Calculated properties

(0001) Au3 In1 O2 surface (space group R3̄m), 6.8 Å thick
functional: GGA-PBEsol
CBM depth below vacuum: 4.30 eV